DFT results

## GaAs, gold incorporated on the gallium sublattice, net spin 3 μB at charge +1 and 2 μB at charge 0
DFT-r2SCAN results
remark: the spin is unsure; one charge would lose its carrier to a band; such energies were too low in their lab check
vertical emission energy for recombination of a conduction band electron with the defect in charge state +1: 0.96 eV

## GaN, lithium-magnesium pair (Li$_\text{Ga}$–Mg$_\text{Ga}$), net spin 2 μB at charge -1 and 1 μB at charge -2
DFT-r2SCAN results
remark: the pair isn't bound at some charges; such energies were too low in their lab check
vertical emission energy for recombination of a conduction band electron with the defect in charge state -1: 1.54 eV
vertical optical ionization energy, electron to the conduction band, initial charge state -2: 1.99 eV
E$_{em}$^vert (h⁺ capture, initial q = -2): 0.37 eV
E$_{opt}$ (vertical), hole photoionization to the valence band from charge -1: 0.82 eV

## 4H-SiC [P6$_3$mc, #186], phosphorus-carbon pair (P$_\text{C}$–C$_\text{i}$), on the quasi-cubic site of C, net spin 1 μB at charge +2 and 0 μB at charge +1, in a metastable form at charge +1
DFT-r2SCAN results
remark: the pair isn't bound at some charges; such energies were too low in their lab check
vertical emission energy for recombination of a conduction band electron with the defect in charge state +2: 1.28 eV
vertical optical ionization energy, electron to the conduction band, initial charge state +1: 2.33 eV
E$_{em}$^vert (h⁺ capture, initial q = +1): 0.28 eV
E$_{opt}$ (vertical), hole photoionization to the valence band from charge +2: 1.32 eV

## Si, arsenic-nitrogen pair (As$_\text{Si}$–N$_\text{i}$), net spin 1 μB at charge +1 and 0 μB at charge 0
DD-r²SCAN results
remark: one charge is never the lowest (negative U); such values missed their lab check
vertical emission energy for recombination of a conduction band electron with the defect in charge state +1: 0.63 eV
E$_{opt}$ (vertical), hole photoionization to the valence band from charge +1: 0.52 eV